{"compound": "L10 CoNi", "system": "at a pressure of 10 GPa", "method": "r²SCAN", "average DOS within approximately ±0.2 eV of the Fermi level [states/eV per atom]": 0.678, "mean Fermi speed [10⁵ m/s]": 4.613, "spin polarisation in the vicinity of the Fermi level [%]": -64.19, "largest single-site spin moment (m_max) [μB]": 1.907, "expt.": "CoNi (Fm-3m) at ambient pressure: ordered moment 1.8 μB (for Co, neutron diffraction)"}
{"compound": "Mg5S3Te2", "space_group": "I-4m2", "method": "PBEsol+D3(BJ)", "remark": "doubtful: it relaxed to a cell whose proportions differ from the given one's by over 8%", "average volume per atom [A^3/atom]": 25.8}
{"compound": "WIr3", "space_group": "Pm-3m, cubic", "method": "PBEsol", "remark": "without LO-TO splitting", "highest optical phonon frequency at Γ [cm-1]": 169}
{"compound": "MgPbO2", "space_group": "P4mm, tetragonal", "method": "rev-vdW-DF2", "density ρ [g/cm³]": 6.668, "mean NN distance [Å]": 2.105, "a-axis lattice constant [Å]": 3.955, "lattice parameter c [Å]": 12.58, "average Pb-site bond length (4 nearest neighbors) [Å]": 2.334}